Calculations on TaNb5N6 in C2/m (+1% biaxial strain in the (001) plane) with optB88-vdW yield a density of states within about 0.4 eV of the Fermi level of 0.392 states/eV per atom.

As measured, SiC (24R, R3m) at ambient pressure has a band gap of 2.73 eV (indirect, exciton energy gap (exciton binding energy not added), low temperature, optical absorption and luminescence). With r²SCAN, we obtain for 24R-SiC (at 8 GPa) a calculated band gap of 2.09 eV.